Computed values

the study of a defect (r2SCAN, against HSE06's band edges) gives a substitutional Sb impurity at the Ge site in argutite (germanium(IV) oxide) an E_f(defect) at EF = (EV + EC)/2 for the most favorable chemical potentials of -0.12 eV.